Simulation summary

RhCo6 in C2/m (+1% biaxial strain in the (001) plane) was studied in r2SCAN, where its average volume per atom equals 12 A^3/atom. Within MACE-MPA-0 (machine-learned potential), CoFe3Y2Ge4 in C222, #21 is found to have a Hill shear modulus of 52.66 GPa, a Young's modulus E in the Hill approximation of 137.2 GPa, a Poisson's ratio (Voigt–Reuss–Hill average) of 0.303, a longitudinal sound speed in the polycrystalline material of 5.067 km s⁻¹, a speed of sound (shear waves, polycrystal) of 2.695 km s⁻¹ and an elastic-constant Debye temperature TD of 356.4 K.